Formula	Case	Method	Remark	Highest occupied level relative to that of the polar Pca2_1 phase, aligned at the anions [eV]	CBM relative to the polar Pca21 phase's CBM, anion-aligned [eV]
non-polar orthorhombic (Pbcn) HfO2 with Al on 12.5% of the cation sites and Mo on 6.25% of the cation sites	stress-free, one quasi-random Hf26Al4Mo2O64 cell	HSE06 on r²SCAN+rVV10 geometries	not checked against measurements	-0.08	0.07